Within r²SCAN+rVV10, tetragonal (P4mm) BaTiO3(001) sandwiched between SrO-terminated SrVO3(001) electrodes under short-circuit conditions (17 cation planes thick, ending in TiO2, cubic perovskite SrVO3 strained to fit the film, abrupt single-domain model, planes counted from the interface that the polarization points away from) (remark: not checked against measurements) is found to have an electronic density of states D(EF) in cation layer 13 of 0.10 per eV per cation, an electronic density of states D(EF) in cation layer 14 of 0.0020 per eV per cation, an electronic density of states D(EF) in cation layer 15 of 0.22 per eV per cation, an electronic density of states D(EF) in cation layer 16 of 0.0033 per eV per cation and an electronic density of states D(EF) in cation layer 17 of 0.25 per eV per cation.
Si–Si bond cleavage in the silicon cluster model Si(SiH3)2(OH)-SiH3 by HF and H3O⁺ in aqueous solution (3 additional explicit water molecules, 1 M preassociated etchant, associative pathway) was studied in PBE0-D3(BJ)/SMD//B3LYP-D4 (remark: this method missed its lab check; a structure keeps a stray imaginary mode), where its free energy of the product complex with respect to the isolated reactants at 25 °C equals -63.6 kJ/mol.
cyclo[CH2CH2CH2CH2CH2CH2CHCH]* on Pt(111) was studied in optB88-vdW//rev-vdW-DF2 (remark: the same calculation in rev-vdW-DF2 missed its lab check on binding energies), where its harmonic Gibbs free energy of adsorption at 10 Pa and 200 °C equals -0.43 eV, its harmonic Gibbs free energy of adsorption at 10 Pa and 300 °C equals -0.14 eV and its harmonic Gibbs free energy of adsorption at 10 Pa and 400 °C equals 0.14 eV.
Within binary-encounter-Bethe (BEB) theory on Hartree-Fock orbitals with an ωB97M-V threshold, gaseous FeCpCl (name: chloro(cyclopentadienyl)iron) (remark: not checked against measurements; Hartree-Fock's electronic state may differ from DFT's) is found to have a Maxwellian electron-impact ionization rate coefficient at Te = 2 eV of 5.4e-16 m³/s, a Maxwellian electron-impact ionization rate coefficient at Te = 3 eV of 3.9e-15 m³/s, a Maxwellian electron-impact ionization rate coefficient at Te = 5 eV of 2.3e-14 m³/s and a Maxwellian electron-impact ionization rate coefficient at Te = 10 eV of 1.1e-13 m³/s.